DFT results

Compound & Space group & Case & Theory & Result \\
\hline
ScZrTi$_2$Sb$_2$ & No. 107 & - & r²SCAN & density of states within about 0.4 eV of the Fermi level 0.810 states/eV per atom; highest zone-centre vibration of the computed cell 289.2 cm⁻¹ \\
GaAl$_5$ & No. 187 & - & OFR2 & theoretical band gap 0.00 eV \\
Sn$_3$TeSe$_5$ & No. 146 & (0001) plane strained biaxially by +0.75% & DD-r2SCANH & theoretical band gap 0.93 eV \\
BaPbBO$_3$Br & No. 143 & (0001) plane strained biaxially by -1.2% & LDA & theoretical band gap 3.79 eV \\
B19 MoIr & Pmma & +2% biaxial strain in the (001) plane & HSE & density of states within about 0.2 eV of the Fermi level 0.521 states/eV per atom; mean Fermi velocity 6.684 10⁵ m/s; energy relative to the unstrained cell 25.55 meV/atom; mean in-plane stress, positive in tension 13.71 GPa \\
KRbNa2S2 & P4mm & - & WC & bulk modulus 25 GPa \\
CaY$_2$Pt$_3$ & No. 123 & lattice parameters set to CaSc$_2$Pt$_3$ values & GGA-PBEsol & resistivity times mean free path, ρλ (along c) 9.885 10⁻¹⁶ Ω m² \\
ordered InTe$_{0.75}$S$_{0.25}$ & No. 6 & - & GGA-PBEsol & transverse speed of sound in a polycrystal 1.657 km/s; elastic Debye temperature 179.2 K \\